Ag6Ge2O7 in P2_1, uniaxial [001] strain of +2% / HSE06 / calculated VBM–CBM gap: 1.16 eV
CS2 in P4_2/mnm / HSE06+D3 / calculated VBM–CBM gap: 4.07 eV